Calculated properties

When the C_N-Zr_Al complex in AlN (aluminum nitride) (charge -1, spin 1/2, about Cs symmetry, nucleus: Al with 4 N at 1.87 to 1.93 Å, 2.91 Å from the atom with the most spin, mean of 2 alike) is calculated with HSE (remark: the isotropic part lacks core polarization), the aluminum-27 A-tensor principal value closest to zero is 2.35 MHz, the ²⁷Al principal hyperfine constant Aii (middle in magnitude) is -4.20 MHz and the largest-magnitude principal component of A(²⁷Al) is -5.09 MHz.

We ran HSE on the point defect Pd_Al in α-Al₂O₃ (R3̄c) (charge -2, spin 1/2, about C1 symmetry, nucleus: Al with 6 O at 1.82 to 2.07 Å, 2.8 Å from the atom with the most spin) (remark: the isotropic part lacks core polarization) and found that its aluminum-27 A-tensor principal value closest to zero is -1.90 MHz, its ²⁷Al principal hyperfine constant Aii (middle in magnitude) is -4.14 MHz and its largest-magnitude principal component of A(²⁷Al) is -4.27 MHz.